Computed values

InGaZnO4 (space group P2/m), (F_O + N_O) complex, Ga and Zn ordered in rows, charge +1, spin 1/2, on the O site with 2 Ga and 2 Zn at a mean 2.03 Å and the O site with 3 In and 1 Zn at a mean 2.12 Å, about Cs symmetry, nucleus: In with 5 O at 2.10 to 2.20 Å and 1 F at 2.30 Å, 3.3 Å from the atom with the most spin by PBEsol on HSE06 geometries (remark: the isotropic part lacks core polarization) → isotropic hyperfine coupling constant a_iso for ¹¹⁵In -21.2 MHz, axial hyperfine parameter b for indium-115 (with A∥ = a + 2b) 0.28 MHz
bixbyite In2O3, (V_In + H_i) complex, charge -1, spin 1/2, on the In site with 6 O at a mean 2.19 Å, about C1 symmetry, nucleus: In with 6 O at 2.13 to 2.25 Å, 2.25 Å from the atom with the most spin by PBEsol on HSE06 geometries (remark: this charge is never the stable one; the isotropic part lacks core polarization) → isotropic hyperfine coupling constant a_iso for ¹¹⁵In -77.6 MHz, axial hyperfine parameter b for indium-115 (with A∥ = a + 2b) -2.22 MHz